When a palladium-on-copper substitution (Pd_Cu) in CuHf₂Bi₃ (space group P4̄m2) (1 out of 4) is calculated with vdW-DF (remark: doubtful: it includes the strain energy of another functional's geometry), the substitution energy is -0.94 eV.

We ran OFR2 on Sc substituting for Ti in Hf3TiAl8 (space group R3m) (1 in 4) (remark: doubtful: it includes the strain energy of another functional's geometry) and found that its substitution energy is -0.40 eV.

When a copper-on-calcium substitution (Cu_Ca) in CaTi₂O₄ (space group Cmcm) (1 out of 6) is calculated with HSE06, the substitution energy is 4.22 eV.

When a hafnium-on-scandium substitution (Hf_Sc) (14-fold site) in Sc₃VRu₄ (space group P4/mmm) (1 out of 12) is calculated with HSE06, the substitution energy is -0.61 eV.

We ran HSE06 on an oxygen-on-nitrogen substitution (O_N) in rhombohedral boron nitride (1 out of 32) (remark: doubtful: it includes the strain energy of another functional's geometry) and found that its substitution energy is 2.08 eV.

We ran PBEsol on Cl substituting for Te in FrKAg2Te2 (space group P-3m1) (1 in 8) and found that its substitution energy is 0.38 eV.

We ran SevenNet-0 (machine-learned potential) on Ru substituting for Cu in Ba2CuO3 (space group Immm) (1 in 5) and found that its substitution energy is 0.14 eV.

When a gallium-on-germanium substitution (Ga_Ge) in SrCd₂Ge₂ (space group I4/mmm) (1 out of 10) is calculated with PBEsol, the substitution energy is -0.24 eV.

When Mg substituting for Cu in Cu2ZnSiSe3Te (space group Cm) (1 in 8) is calculated with r2SCAN (remark: doubtful), the substitution energy is -0.74 eV.

When Mn at the Y position in fergusonite NbYO4 (1 out of 4) is calculated with OFR2 (remark: doubtful: it includes the strain energy of another functional's geometry), the substitution energy is 6.82 eV.

We ran HSE06+D3(BJ) on a selenium-on-sulfur substitution (Se_S) (site 4 of 5) in Hf₂TaS₅Te (space group P3m1) (1 out of 20) and found that its substitution energy is 0.59 eV.

We ran r2SCAN+rVV10 on a lanthanum-on-zirconium substitution (La_Zr) (next to 6 S) in Hf₃Zr₂S₆Se₄ (space group P3m1) (1 out of 6) (remark: doubtful: it includes the strain energy of another functional's geometry) and found that its substitution energy is 0.92 eV.

We ran PBEsol on an antimony-on-bismuth substitution (Sb_Bi) in cubic potassium bismuthide (space group Fm3̄m) (1 out of 8) and found that its substitution energy is -0.09 eV.

When a tin-on-arsenic substitution (Sn_As) (next to 1 Al, 1 Ga and 2 In) in InGaAlAs₃ (space group C2) (1 out of 18) is calculated with optB88-vdW (remark: doubtful: it includes the strain energy of another functional's geometry), the substitution energy is 1.60 eV.

We ran r2SCAN on C substituting for O (site 1 of 4) in Ba2ZnO3 (space group C2/c) (1 in 12) and found that its substitution energy is 7.16 eV.

When an antimony-on-platinum substitution (Sb_Pt) in CsHPtF₆ (space group C2) (1 out of 4) is calculated with r2SCAN+rVV10, the substitution energy is -3.81 eV.

We ran PET-OMAD-S (machine-learned potential) on a tungsten-on-titanium substitution (W_Ti) (site 1 of 3) in Ti₅C₃Si₂ MAX phase (1 out of 20) and found that its substitution energy is 0.99 eV.

When a germanium-on-gallium substitution (Ge_Ga) in Y₂PdGa (space group P4/mmm) (1 out of 8) is calculated with r2SCAN, the substitution energy is -0.28 eV.

We ran r2SCAN on a gallium-on-germanium substitution (Ga_Ge) (site 2 of 2) in Mo₁₂PtGe₃ (space group Pmmm) (1 out of 6) and found that its substitution energy is -0.12 eV.

We ran r2SCAN on a tellurium-on-phosphorus substitution (Te_P) (next to 4 In) in In₂Ga₅P₃Sb₄ (space group Cm) (1 out of 9) (remark: doubtful) and found that its substitution energy is 0.58 eV.

When a gallium-on-boron substitution (Ga_B) (site 1 of 2) in InAl₃B₂As₆ (space group P1) (1 out of 8) is calculated with r2SCAN+rVV10 (remark: doubtful: it includes the strain energy of another functional's geometry), the substitution energy is -2.35 eV.

We ran PBEsol on a manganese-on-ruthenium substitution (Mn_Ru) (site 3 of 3) in Ru₅NiAl₆ (space group P4/mmm) (1 out of 20) and found that its substitution energy is 0.74 eV.

We ran PET-OMat-S (machine-learned potential) on Sr substituting for In in zinc-blende InAs (space group F-43m) (1 in 16) and found that its substitution energy is -0.15 eV.

When a tin-on-titanium substitution (Sn_Ti) (next to 6 N) in TiMoCN (space group P3̄m1) (1 out of 8) is calculated with r2SCAN, the substitution energy is 6.33 eV.